3C-SiC (F-43m), interstitial C, 3C polytype, charge +1, spin 1/2, about D2 symmetry, nucleus: Si with 4 C at 1.88 to 1.90 Å, 3.49 Å from the atom with the most spin, mean of 4 alike
functional: PBEsol on HSE06 geometries
remark: the isotropic part lacks core polarization
²⁹Si isotropic hyperfine coupling constant: -3.32 MHz
b(²⁹Si) (A∥ = a + 2b): -0.32 MHz